At the r2SCAN meta-GGA level, LaLuAsBi (No. 160) shows a volume of 29.5 Å³/atom.
At the r2SCAN meta-GGA level, TiRhCoGa (F-43m) (remark: not the ground state) shows a density of 8.713 g/cm³, a mean distance to the nearest neighbour of 2.586 Å, a lattice constant a of 5.972 Å and a mean distance from the Ga site to its 8 nearest neighbours of 2.586 Å.
At the PBEsol+DMFT level, CoPdCu (No. 44) shows a largest lasting moment of a d shell in the paramagnet of 1.722 μB and a largest instantaneous moment of a d shell of 1.895 μB.
At the r2SCAN meta-GGA level, CsLiHgTe2 (No. 119) shows a mean electron effective mass of 0.16 m_e.
According to HSE06 hybrid DFT, Co5Cu7 (No. 65) (remark: doubtful) has a formation energy of -0.01 eV/atom.
At the r2SCAN meta-GGA level, HfSn3S4Te4 (No. 5) shows a computed band gap of 0.00 eV.
According to HSE06 hybrid DFT, CrCu5 (No. 8) has a formation energy of 0.06 eV/atom.
According to DFT-LDA, CSe2 (P42/mnm) has a volume of 26.4 Å³/atom.
At the DFT-LDA level, In5Ga3As8 (No. 12) (remark: doubtful) shows a density of states within about 0.4 eV of the Fermi level of 0.485 states/eV per atom.
According to HSE06 hybrid DFT, Ag2CaGeS2Se2 (No. 42) has a volume of 25.7 Å³/atom.
At the DFT (PBEsol) level, rhombohedral ErOF (-1% biaxial strain in the (0001) plane) shows a strain normal to the (0001) plane of 1.027 %.
According to PET-OMat-S (machine-learned potential), Co2Sn3 (C2/m) has a formation energy of 0.06 eV/atom.
At the DFT (PBEsol) level, FrRbNaSb (No. 164) shows an elastic constant C33 of 12.07 GPa, an elastic constant C44 of 8.04 GPa, a Poisson's ratio (Hill average) of 0.244, a longitudinal speed of sound in a polycrystal of 2.204 km/s, a transverse speed of sound in a polycrystal of 1.283 km/s and an elastic Debye temperature of 120.7 K.
According to DFT (PBEsol), Ba3Cu6SiGe2 (C2/m) (C2/m order with 56% unlike pairs) has a volume of 21.1 Å³/atom.
At the PBEsol+DMFT level, δ′-Ti2N shows a largest lasting moment of a d shell in the paramagnet of 0.080 μB, a largest instantaneous moment of a d shell of 1.557 μB and a mass enhancement of the quasiparticles of 1.201.
According to rVV10, PbZnTe2 (No. 160) (-2% biaxial strain in the (0001) plane) has a volume of 35.0 Å³/atom.